At the HSE06 hybrid DFT level, the As_N defect (site 6 of 7) in In4Ga3N7 (space group Cm) (1 of 21 replaced) shows a theoretical largest Eg near the Fermi energy of 0.373 eV and a theoretical E_LUMO − E_HOMO of 0.373 eV.